crystal, system, theory, mode frequency (harmonic) [cm⁻¹]
baddeleyite-type HfO2, "H_i-Nb_Hf pair, charge -1, C1 symmetry, local vibrational mode: the 2nd highest of 3", RPBE at r2SCAN's lattice, 1231